- CrB (Cmcm), +4.5% shear strain between [001] and [010]: DFT-r2SCAN electronic density of states near the Fermi level (within about 0.2 eV) 0.606 states/eV per atom, avg. Fermi velocity v_F 3.619 10⁵ m/s, strain energy per atom 12.48 meV/atom, shearing stress (τ) 10.76 GPa
- tetragonal Zr₂TaMn₃ (P4/mmm), same cell size and shape as Ti₂TaMn₃: DFT-PBEsol average nearest-neighbor distance 2.557 angstrom, mean bond length between the Zr site and its 14 nearest neighbours 2.755 angstrom
- orthorhombic PbZrO₃ (Amm2), sheared by +4.5% between the [100] and [010] axes: RS-DDH+SOC calculated bandgap 3.63 eV
- cubic Mn₂FeSi (F-43m): HSEsol (remark: doubtful) electronic density of states near the Fermi level (within about 0.2 eV) 0.150 states/eV per atom, spin polarization P close to the Fermi level 88.26 %, largest single-site spin moment (m_max) 3.500 Bohr magnetons
- CaPtAl2 (Cmcm): PBEsol+U+SOC calculated bandgap 0.00 eV
- orthorhombic Co₁₀NiPtAl₄ (Imm2), ε_[100] = -1.5%, uniaxial: SOGGA magnetic moment 0.81 μB per atom
- cubic Kr (Fm-3m): DD-RSH-CAM calculated bandgap 12.54 eV; vs experiment: Kr (solid, Fm-3m): band gap = 11.7 eV (from Wannier series limit, n=2 and 3 lines, optical exciton series)
- zinc blende MnTe, (111) plane strained biaxially by +1.5%: DFT-HSE06 (remark: doubtful) calculated bandgap 1.23 eV; vs experiment: MnTe (zincblende, F-43m): band gap = 3.2 eV (film)